Task: estimate the transition-state theory on r2SCAN+rVV10 result for a stepped Ir(100) surface with a single Rh adatom at a close-packed step (remark: this method missed its lab check on barriers).
Answer: rate per path of descending the step by a hop (25 °C) 4.5e-12 s⁻¹, rate per path of descending the step by a hop (100 °C) 2.8e-07 s⁻¹, rate per path of descending the step by a hop (250 °C) 0.082 s⁻¹ and rate per path of descending the step by a hop (400 °C) 87 s⁻¹

Task: estimate the transition-state theory on PBEsol with r2SCAN+rVV10's prefactor result for a stepped Cu(100) surface with a single Ag adatom at a close-packed step (remark: the same calculation in r2SCAN+rVV10 missed its lab check on barriers).
Answer: rate per path of descending the step by a hop (25 °C) 2.3 s⁻¹, rate per path of descending the step by a hop (100 °C) 600 s⁻¹, rate per path of descending the step by a hop (250 °C) 340000 s⁻¹ and rate per path of descending the step by a hop (400 °C) 1.2e+07 s⁻¹